orthorhombic ZrHf₂Si₂Ge (space group Cmmm, orthorhombic), pressure: 15 GPa
functional: PBEsol
theoretical band gap: 0.0 eV